Calculated properties

β-silicon nitride, Ti at the Si position, charge -2, spin 1, about Cs symmetry, nucleus: N with 3 Si at 1.72 to 1.76 Å, 3.25 Å from the atom with the most spin by DD-PBE0 on HSE06 geometries → a_iso(¹⁴N) 4.64 MHz, dipolar hyperfine coupling T of ¹⁴N (A∥ = A_iso + 2T) 0.37 MHz, ¹⁴N quadrupole coupling constant e²qQ/h -2.30 MHz, atomic spin population (Voronoi partitioning) 0.023 electrons